Computed values

With PBEsol, we obtain for a (110) film of iron (Fe) (thickness of about 11 Å, with substitution of the outermost Fe by Ir) (remark: doubtful) a mean nearest-neighbor separation of 2.398 Å, a thickness between the outermost atoms of 9.794 Å and a shortest interatomic distance between a substituted site and the remainder of the film of 2.458 Å.
Calculations on a (010) film of WZrSi2 (thickness: approx. 10 Å, indexing: ordered cell) with r²SCAN yield a work function of 3.5 eV.
Calculations on trigonal CuInSSe (#156) with PBEsol yield a Debye temperature from elastic wave velocities of 213.6 K.
Calculations on the neutral F vacancy (V_F) (next to 1 Fe and 2 Ni) in orthorhombic FeNiF4 (#65) (24 atoms per supercell, pure elements as reference) with PBE yield a defect formation energy of 4.2 eV.
With PBEsol, we obtain for orthorhombic Cs2SiAsP (#46) a calculated band-gap energy of 1.1 eV.
With LDA, we obtain for S replacing Cl (S_Cl) in hexagonal Mg2PCl (#187) (1 out of 8) a calculated widest band gap in the vicinity of the Fermi level of 1.128 eV and a calculated E_gap (HOMO-LUMO) of 0.000 eV.
With MACE-MPA-0 (machine-learned potential), we obtain for a (10-10)-oriented surface of hexagonal palladium silicide (d_slab = 22.6 Å) a specific surface energy of 1.4 J/m².
With RPBE, we obtain for a (110)-oriented surface of zinc-blende copper(I) bromide (d_slab = 4.0 Å) (remark: doubtful: it includes the strain energy of another functional's geometry) a specific surface energy of 0.0 J/m².
Calculations on the neutral Cd vacancy (V_Cd) in rhombohedral CdScInO4 (#160) (28 atoms per supercell) with PBE yield a mean radial shift ⟨Δr⟩ of the defect's first neighbours (negative if inward) of 0.148 Å and a maximum displacement of a host atom from its unrelaxed position of 0.162 Å.
Calculations on a sheet of CdTeMoO6 (P-421m) (1 layer) with PBE+D3(BJ) yield an ionization energy of 8.1 eV.
With rev-vdW-DF2, we obtain for Au replacing Mg (Au_Mg) in tetragonal CaMgHf2P4 (#123) (1 out of 8) (remark: doubtful: it includes the strain energy of another functional's geometry) a substitution energy E_sub of 2.0 eV.
Calculations on orthorhombic Ca3In2As4 (#58) with PBEsol yield a volume of 25 Å3/atom.
Calculations on YScInGaN4 (P2/m) with LDA (remark: doubtful: the cell and its end members may not have kept one structure) yield an E_mix (ref. YScIn2N4 and YScGa2N4, both P2/m) of 56.70 meV/atom.
Calculations on a (001)-oriented surface of tetragonal Li2AgSn2 (#141) (d_slab = 5.0 Å) with PBE+D3(BJ) yield a mean density of states in a window of roughly ±0.2 eV centred on EF of 0.643 states/eV per atom.
Calculations on the (100) surface of SnSiO4 (Pmn21) (5.9 Å film) with HSE06@PBE yield a calculated minimum vertical band gap of 3.117 eV.
With PBEsol, we obtain for trigonal FePtNi (#156) an a of 2.635 Å, a length of lattice vector c of 6.267 Å, a density of 13.64 g/cm^3, a mean nearest-neighbor separation of 2.509 Å and a shortest nearest-neighbor distance of 2.446 Å.
Calculations on a (010)-oriented surface of monoclinic Ga3AlAs3Sb (#8) (d_slab = 8.2 Å) with HSE06@PBE yield a calculated band-gap energy of 1.5 eV.
Calculations on Sn replacing Al (Sn_Al) in trigonal GaAlAsSb (#156) (1 out of 9) with LDA (remark: doubtful: it includes the strain energy of another functional's geometry) yield a substitution energy E_sub of 1.0 eV.
With PBE0+D3(BJ), we obtain for Sb substituting for As (site 2 of 2) in Ta4As3P (C2) (1 in 12) a calculated widest band gap in the vicinity of the Fermi level of 0.822 eV.
With PBE, we obtain for In3W (Fm-3m) a mean density of states in a window of roughly ±0.4 eV centred on EF of 1.117 states/eV per atom, an ω_max(Γ) of the simulation cell of 120.2 cm⁻¹, a Drude plasma energy ħω_p averaged over directions of 5.063 eV and a product of resistivity and electron mean free path, averaged over directions of 10.94 10⁻¹⁶ Ω m².
With PET-OMAD-S+D3(BJ) (machine-learned potential), we obtain for a (001)-oriented surface of α-cristobalite germania (#92) (d_slab = 9.1 Å) a specific surface energy of 1.7 J/m².
With HSE03, we obtain for a (110)-oriented surface of tetragonal zinc tin antimonide (ZnSnSb2) (#122) (d_slab = 4.5 Å) an ionization energy of 5.1 eV.
Calculations on tetragonal Ge2CO2 (#119) with PBE+D3(BJ) yield a C33 of 41.38 GPa, a C44 of 33.00 GPa and a Hill-averaged Poisson ratio of 0.193.
With WC, we obtain for neutral F in an interstitial position (F_i) in rutile tin dioxide (24 atoms per supercell) a total magnetization of the cell of 1 μB and a highest spin magnetic moment among all atomic sites of 0.340 μB.